DFT results

Within r2SCAN+U, BiCoO(AsO<sub>4</sub>) [P-1, #2] (T/K = 600) is found to have a single-grain lattice thermal conductivity κ<sub>l</sub> (a axis, 100 nm grain) of 1.5 W/m·K, a lattice contribution to the thermal conductivity along b within one grain of size 100 nm of 1.4 W/m·K and a κ<sub>L</sub> ∥ c (within one 100 nm grain) of 1.6 W/m·K.